DFT results

In on the Hf site next to a H interstitial defect in m-HfO2 (total magnetization (μB): 1 for q = -1, 0 for q = -2, metastable minimum for q = -1) was studied in r²SCAN (remark: one charge is never the lowest (negative U); the pair isn't bound at some charges; the host also self-traps holes; such energies were too low in their lab check), where its vertical emission energy if radiative (hole capture at charge -2) equals 0.68 eV and its vertical photoionization energy (hole release from charge -1) equals 4.25 eV.